La3Tl (Pm-3m) by r²SCAN => real part of the relative permittivity at 633 nm -12, ε2 at 633 nm 24
Sr2RhF8 (C2/m) by r²SCAN => crystallographic density Dx 4.23 g/cm³